First-principles data

crystal & symmetry & case & theory & remark & result & measured \\
\hline
Sc3GaO & Pmmm & - & BEEF-vdW & - & N(E) within ~0.2 eV of E_F 0.561 states/eV per atom & - \\
W2Ru3Ni & #8 & - & PET-MAD-S 1.6 (machine-learned potential) & - & mean atomic volume 14.0 Å³ per atom & - \\
Zr2BAs & #63 & - & rev-vdW-DF2 & doubtful: it includes the strain energy of another functional's geometry & formation energy -0.82 eV per atom & - \\
CeFe2Al3 & #191 & - & LDA & not the ground state; doubtful & formation energy -0.30 eV per atom & - \\
Na2LiAu3C6 & R32 & - & r²SCAN & - & hole effective mass (harmonic mean over directions) 0.856 m0; median energy of optical transitions 5.020 eV & - \\
Ti3MoPd2 & #164 & at 4 GPa & r²SCAN & - & N(E) within ~0.4 eV of E_F 0.927 states/eV per atom & - \\
Mn2NiPdAl4 & #47 & +4.5% biaxial strain in the (001) plane & PBEsol+DMFT & - & maximum long-time d-shell magnetic moment in the paramagnetic phase 2.466 μ_B; largest instantaneous d-shell magnetic moment 2.907 μ_B & - \\
HfNi2Ru4Zn & #38 & - & r²SCAN & - & N(E) within ~0.2 eV of E_F 0.876 states/eV per atom & - \\
Rh2ZnAuBi8 & #139 & - & HSE06 & without LO-TO splitting & highest phonon wavenumber at q = 0 (without LO–TO splitting) 129 cm⁻¹ & - \\
MnPd5Sb & P4/mmm & - & LDA & without LO-TO splitting & highest phonon wavenumber at q = 0 (without LO–TO splitting) 236 cm⁻¹ & - \\
Mg2MnGa3 & #166 & - & PBEsol & - & N(E) within ~0.4 eV of E_F 0.399 states/eV per atom; largest single-site spin moment (m_max) 2.094 μ_B & - \\
C24H18N6 & P-1 & at 0.5 GPa & PBEsol+D3 & - & calculated direct gap E_g,dir 0.201 eV & - \\
CsTlRuBr6 & #129 & - & r²SCAN & - & N(E) within ~0.4 eV of E_F 0.420 states/eV per atom; spin polarization around the Fermi energy -99.60 %; largest single-site spin moment (m_max) 1.456 μ_B; energy relative to the ordered F-43m structure -7.026 meV per atom & - \\
VHfS4 & #82 & spins alternating (001) planes & HSE06 & - & magnetic moment per atom 0.00 μB per atom & - \\
AuCu4Ni2 & #2 & - & PBEsol & - & formation energy 0.02 eV per atom & - \\
Tl3WO3F3 & #146 & at 2 GPa & HSE06 & - & unit-cell edge length a 6.484 angstrom; c-axis length 15.01 angstrom; mass per unit volume 8.223 g/cc; mean distance to the closest neighbouring atom 2.161 angstrom; shortest Tl–neighbor distance in the first coordination shell 2.705 angstrom; maximum first-shell Tl–neighbour separation r_max 3.057 angstrom & - \\
LuY5Bi6 & #12 & - & MGGAC & - & calculated band-gap energy 0.00 eV & - \\
Ga3Al2As4Sb & Cm & - & r²SCAN & - & mean distance d_avg of the 4 nearest atoms from the As site 2.469 angstrom & - \\
BeP2 & P21/c & at 5 GPa & GAM & - & hole effective mass (harmonic mean over directions) 0.417 m0 & - \\
indium(III) chloride (InCl3) & - & nanosheet & LDA & - & calculated direct gap E_g,dir 3.878 eV & - \\
In2Ga5N7 & #160 & - & r²SCAN & - & mass per unit volume 6.367 g/cc; mean distance to the closest neighbouring atom 1.977 angstrom; unit-cell edge length a 3.281 angstrom; c-axis length 56.76 angstrom; mean distance d_avg of the 4 nearest atoms from the N site 2.017 angstrom & - \\
Ti3PtS4Te4 & #10 & - & r2SCAN+rVV10 & - & calculated band-gap energy 0.00 eV & - \\
UIrAl & #189 & - & SevenNet-l3i5 (machine-learned potential) & - & formation energy -0.67 eV per atom & - \\
MgHfPtZn & #131 & - & HSE06 & doubtful: it includes the strain energy of another functional's geometry & energy relative to the ordered F-43m structure 37.09 meV per atom & - \\
Sc8Pt4Cu2ZnCd & #10 & -0.8% biaxial strain in the (001) plane & SevenNet-l3i5 (machine-learned potential) & - & mean atomic volume 18.2 Å³ per atom & - \\
MgHg3Se4 & C2/m & - & HSE06 & - & formation energy -0.43 eV per atom & - \\
CoCu3 & #63 & spins up-up-down-down & PBEsol+SOC & - & magnetic moment per atom 0.00 μB per atom & - \\
C10H6Br2N2O4 & #2 & - & HSE06+D3 & - & unit-cell edge length a 5.158 angstrom; lattice constant b 5.867 angstrom; c-axis length 10.52 angstrom; mass per unit volume 2.054 g/cc; mean distance to the closest neighbouring atom 1.223 angstrom; shortest O–neighbor distance in the first coordination shell 1.018 angstrom & - \\
Au3CuS2 & #141 & - & r²SCAN & - & electron effective mass 0.20 m0 & - \\
CaPt2ZnSn & #129 & - & r2SCAN+D3(BJ) & - & formation energy -0.75 eV per atom & - \\
titanium monosilicide (TiSi) & #65 & +1% uniaxial strain along [001] & PBEsol+DMFT & - & calculated band-gap energy 0.00 eV & unstrained TiSi (Pnma): band gap 0 eV (metallic, no gap) \\
SrSiNbVO8 & #143 & - & PBEsol & doubtful & hole effective mass (harmonic mean over directions) 2.089 m0 & - \\